Calculated properties

r²SCAN+rVV10 shifted to the HSE06 gap run on C11H9FN2O5 [P-1, no. 2] finished: direct absorption onset at α = 1 μm⁻¹ = 4.11 eV, computed offset of the absorption onset above the band gap = 0.01 eV, direct absorption onset at α = 10 μm⁻¹ = 4.11 eV, coefficient of direct absorption for 589 nm light = 0.00 per μm, theoretical maximum power conversion efficiency of a 0.5 μm thick solar cell from direct absorption = 0.0 %